Computed values

Q: What does TASK on r2SCAN geometries give for the four-layer ABC-stacked (cubic) inclusion on (0001) in InN (indium(III) nitride) (space group No. 186) (two interfaces together, periodic repeat of 57 Å) (remark: not checked against measurements)?
A: The calculated energy gap E_g of the pristine crystal (no fault) is 0.597 eV.

Q: What does RPBE//rev-vdW-DF2 give for the reaction Rh(C2H4)2(acac)(g) + 7 O2(g) → Rh(s) + 7 CO2(g) + 2 CO(g) + 15/2 H2(g) (acac: acetylacetonate) (remark: this method missed its lab check, putting depositions too far uphill)?
A: The electronic energy of reaction is -24.75 eV, the Gibbs free energy of reaction at 200 °C and 1 bar partial pressure of each gas is -31.04 eV, the Gibbs free energy of reaction at 300 °C and 1 bar partial pressure of each gas is -32.07 eV and the Gibbs free energy of reaction at 400 °C and 1 bar partial pressure of each gas is -33.12 eV.

Q: What does DFT-LDA give for a 4-layer stack of BN in Ab Bc Ab Bc stacking (sites lettered from the bottom, anions in capitals) (remark: not checked against measurements)?
A: The vertical distance between the adjacent surface atomic planes of layers 1 and 2, counted from the bottom is 3.226 Å, the vertical distance between the adjacent surface atomic planes of layers 2 and 3, counted from the bottom is 3.229 Å and the vertical distance between the adjacent surface atomic planes of layers 3 and 4, counted from the bottom is 3.224 Å.

Task: estimate the r2SCAN+rVV10 result for rock salt Al0.75Sc0.25N with Zr on 12.5% of the cation sites and compensating vacancies on 4.17% of the cation sites (stress-free, one quasi-random Al28Sc12Zr6N48 cell) (remark: this method missed its lab check).
Answer: E − E_wz 69.3 meV per formula unit

Task: estimate the PBEsol on r2SCAN geometries result for Al on Ni's site in amorphous Ni50Zr50 (mean over sites) (remark: not checked against measurements; a learned potential made the glass; some hops differ from the host atom's; only 2 sites gave a value; sites were chosen for an easy hop of the host's atom).
Answer: binding energy with an adjacent nickel vacancy, positive when binding is favorable 0.22 eV

Task: estimate the r2SCAN meta-GGA result for In on Hf's site next to a vacancy of O in monoclinic HfO2 (space group P21/c) (charge +1, on the O site with 3 Hf at 2.04 to 2.14 Å) (remark: such values missed their lab check).
Answer: initial-state O 1s core-level binding energy shift relative to the pristine crystal for an atom 3.1 Å from the defect center (2nd highest value among 3 inequivalent site types at that distance) 0.24 eV, oxygen 1s initial-state core-level shift (CLS) in binding energy with respect to the pristine crystal, for the one atom with the highest value among 3 inequivalent types 3.1 Å from the center of the defect 0.41 eV, O 1s binding energy shift from the defect-free crystal in the initial-state approximation, for one atom 3.2 Å from the defect centre (lower value of 2 site types at this distance) -0.08 eV, initial-state O 1s core-level shift (CLS, binding-energy scale) from pristine bulk for one atom in the shell 3.2 Å from the defect center, higher in value of the shell's 2 site classes 0.76 eV, O 1s E_B(defective) − E_B(pristine) in the initial-state picture for an atom 3.3 Å from the defect centre 0.23 eV and O 1s E_B(defective) − E_B(pristine) in the initial-state picture for an atom 4.1 Å from the defect centre 0.18 eV

Q: What does ωB97M-V//r2SCAN+rVV10 give for the reaction Y* + SiF4(g) → [1 Si in Y's place, with 1 F adsorbed]* + YF3(g) at a top Y atom (originally bonded to 5 O) on Y2O3 (bixbyite), (111) surface, no adsorbates (1.94 nm^2 surface supercell) (remark: not checked against measurements)?
A: The reaction energy of the conversion is 0.37 eV.

Q: What does r2SCAN+rVV10 give for perovskite SrTiO3 ((001) film at +3% biaxial strain, space group Ima2) (remark: not checked against measurements)?
A: The effective coordination number (ECN) of titanium is 5.2, the largest titanium shift from the ideal position is 0.20 Å and the largest oxygen shift from the ideal position is 0.19 Å.

Q: What does r2SCAN-D4//ωB97X-D3(BJ) give for the gas-phase DEA pathway of MgF(OH) with MgF⁻ as the ionic fragment and OH as the neutral fragment (remark: not checked against measurements)?
A: The thermochemical threshold at 0 K is 3.22 eV.

Task: estimate the r2SCAN ΔSCF on r2SCAN+rVV10 geometries result for a Cl atom (bonded to Zr; one of 4 alike) of intact adsorbed ZrCl4 on dried a-SiO2 slab with a free OH coverage of 1.4 nm⁻² and strained Si exposed at the surface (adsorption density 0.69 nm⁻²) (remark: not checked against measurements; one small patch, and a learned potential made the glass; the surface is metastable, as it has a lower form; at best metastable, as a reacted form is lower).
Answer: E_B(Cl 2p3/2) − E_B(Cl 2p3/2, Cl bonded to Zr in ZrCl4 gas) -1.31 eV, Cl 2p3/2 BE shift, initial-state part (reference: Cl bonded to Zr in gas-phase ZrCl4) -0.63 eV and Cl 2p3/2 core-level shift minus its initial-state part, relative to Cl bonded to Zr in gas-phase ZrCl4 -0.68 eV

Q: What does r2SCAN + transition-state theory with r2SCAN vibrations give for Al3Ta (tantalum trialuminide) (space group No. 139) (D0_22 structure, 0.2 at.% excess Al) (remark: this method missed its lab check on diffusion in compounds; a lower path may exist)?
A: The E_a(D_f.u., ∥ c, 300 °C) for net transport of whole formula units, non-tracer is 5.69 eV, the base-10 logarithm of the formula-unit diffusion coefficient for net, non-tracer transport parallel to c, in cm²/s, at 100 °C is -76.3, the base-10 logarithm of the formula-unit diffusion coefficient for net, non-tracer transport parallel to c, in cm²/s, at 300 °C is -49.5, the base-10 logarithm of the formula-unit diffusion coefficient for net, non-tracer transport parallel to c, in cm²/s, at 400 °C is -42.1, the D_0,c(formula unit), net transport, not tracer is 4 cm²/s and the c-axis activation volume for net diffusive transport of whole formula units (not tracer diffusion) is 1.38 atomic volumes.

Q: What does RPBE//rev-vdW-DF2 give for Si3H8* → SiH3SiHSiH3* + H* on the Si-terminated tetragonal WSi2(112) surface?
A: The transition-state energy relative to the gas-phase reactant is 0.70 eV.

Q: What does harmonic transition-state theory on RPBE//rev-vdW-DF2 give for the reaction Ir(EtCp)(cod)* → Ir(EtCp)* + cod* on Ir(211) (cod: 1,5-cyclooctadiene) (remark: the barrier may be far too high, as the path may not begin at the reactant's lowest pose; the saddle is mainly another motion than the bond's breaking)?
A: The base-10 logarithm of the forward reaction rate constant in s⁻¹ at 200 °C is -8.9, the base-10 logarithm of the forward reaction rate constant in s⁻¹ at 300 °C is -4.6, the base-10 logarithm of the forward reaction rate constant in s⁻¹ at 400 °C is -1.6, the log10 of the backward rate constant in site⁻¹ s⁻¹ at 300 °C and unit coverages is -26.1 and the log10 of the reactive sticking probability at 300 °C is -19.2.

Q: What does rev-vdW-DF2 give for an ordered monolayer of the carboxylic acid C9H18O2 (R-COOH → RCOO* + ½ H2, R = octyl) on adsorbate-free Cu(100) surface (5.26 molecules per square nanometre, with 2 in the computational cell)?
A: The count of tail torsion angles in the gauche state is 0 per cell, the average number of bonds to the surface is 2 per molecule and the average O–Cu bond length (molecule–surface) is 1.96 Å.

Q: What does PBE0-D3(BJ)//ωB97X-D3(BJ) give for the HfCl(OH)2 + Cl⁺ + 2e⁻ channel in the electron ionization of gas-phase HfCl2(OH)2 (remark: not checked against measurements)?
A: The thermochemical threshold at 0 K is 18.23 eV.

Q: What does RPBE give for Re3B (space group No. 63) (remark: not checked against measurements; the lattice has imaginary phonons at 295 K in one or more functionals)?
A: The ballistic conductance per unit area across the (001) plane is 0.803 ×10¹⁵ S/m², the ballistic conductance per unit area across the (100) plane is 0.901 ×10¹⁵ S/m², the ballistic conductance per unit area across the (010) plane is 0.549 ×10¹⁵ S/m², the ballistic conductance per unit area across the (110) plane is 0.882 ×10¹⁵ S/m², the ballistic conductance per unit area across the (101) plane is 0.915 ×10¹⁵ S/m² and the ballistic conductance per unit area across the (011) plane is 0.756 ×10¹⁵ S/m².

Task: estimate the rev-vdW-DF2 result for the surface dissociation step AlFI2* + * → AlFI* + I* on Al/Rh-terminated RhAl(110) (remark: this method missed its lab check; a bond is so stretched that an adsorbate may be little more than its pieces).
Answer: activation energy (E_a) relative to the adsorbed reactant state 0.19 eV

Q: What does r2SCAN meta-GGA give for a Ga atom (bonded to 4 O; 3.17 Å from the defect) at an O vacancy (charge +2; the missing O was bonded to 2 In and 2 Zn; nearest metals Zn at 1.9 Å, In at 2.2 Å, In at 2.3 Å, Zn at 2.6 Å and Ga at 3.2 Å) in non-crystalline In–Ga–Zn oxide with [In]:[Ga]:[Zn] = 5:1:6 (remark: such values missed their lab check; a learned potential made the glass)?
A: The ⁷¹Ga QCC (C_Q) is 27.3 MHz and the asymmetry η_Q of the quadrupole coupling tensor is 0.03.

Q: What does r2SCAN meta-GGA give for C1 (CaF2-type) CoSi2 with Cl substituted on Co sites at the Σ11 (113)[1-10] symmetric tilt grain boundary (areal solute density 1/0.94 nm⁻²) (remark: not checked against measurements; the host has moments that may be an artifact; the fracture surfaces are metastable)?
A: The Rice-Wang strengthening energy per solute atom (positive = strengthening, negative = embrittling), solute left at its as-cleaved site is -3.72 eV, the ΔW_sep (solute at its as-cleaved surface site) is -0.64 J/m² and the E(solute at its as-cleaved free-surface site) − E(solute substituted in bulk CoSi2) is -4.63 eV.

Task: estimate the rev-vdW-DF2//r2SCAN+rVV10 result for the reaction Hf(NMe2)4 → Hf(NMe2)3* + NMe2* (Hf(NMe2)4 = tetrakis(dimethylamido)hafnium) at a full inhibitor layer of trimethoxy(propyl)silane (bound by Si(nPr)(OMe)3 → SiC5H13O2* + CH3O*; 1.3 per nm²) on bare C54 TiSi2(001) surface (simulation cell cross-section 1.57 nm²) (remark: not checked against measurements; the slab has a lower form).
Answer: reaction energy from the separated reactants to the adsorbed products -0.16 eV

Q: What does r2SCAN-D4/SMD//B3LYP-D4 with no outer waters give for the aqueous conversion of [Y(C2H4NO2)(H2O)6]²⁺ (dodecahedral, singlet, ligand bound by 1 amine N and 1 carboxyl O) to [Y(C2H4NO2)(H2O)7]²⁺ (capped square antiprismatic, singlet, ligand bound by 1 amine N and 1 carboxyl O) (balanced by liquid water; ligand, in any protonation state: glycinate) (remark: not checked against measurements)?
A: The standard-state Gibbs free energy change (25 °C) is 14.4 kJ/mol.

Task: estimate the r2SCAN+rVV10 result for a shorted metal-ferroelectric-metal structure of Pca2_1 HfO2(001) with Nb(110) as top and bottom electrodes (8 cation planes thick, bcc Nb strained to fit the film, abrupt single-domain model, polarization counted from cubic fluorite, planes counted from the interface that the polarization points away from) (remark: not checked against measurements).
Answer: LDOS at E_F (cation plane 7) 0.011 per eV per cation and LDOS at E_F (cation plane 8) 0.23 per eV per cation

Task: estimate the transition-state theory on ωB97M-V//r2SCAN+rVV10 result for MoO2Cl2 adsorbed on a full inhibitor layer of benzenethiol (bound by PhSH + NH2* → C6H5S* + NH3; 3.4 per nm²), less one molecule per cell, on a-Si3N4 slab terminated by NH2 (4.3 nm⁻²) and NH (4.3 nm⁻²) (simulation cell cross-section 1.16 nm²) (remark: not checked against measurements; one patch of a glass that a learned potential made; the slab has a lower form; with estimated vibrations).
Answer: k_B T² d ln k_des/dT for molecular desorption at 400 °C 1.04 eV, lg(k_des/s⁻¹), molecular desorption, T = 250 °C 7.2, lg(k_des/s⁻¹), molecular desorption, T = 400 °C 9.5 and lg(k_des/s⁻¹), molecular desorption, T = 550 °C 10.9

Q: What does r2SCAN+rVV10 give for anatase-type TiO2 doped with 1 Ti-site Ta and 1 O-site N per 8 formula units (lowest-energy configuration found, zero stress, space group Cm, ideal anatase axes with a ≤ b) (remark: not checked against measurements)?
A: The unit cell parameter a is 3.779 Å, the unit cell parameter b is 3.815 Å, the lattice constant c is 9.612 Å and the volume per formula unit is 34.64 Å³.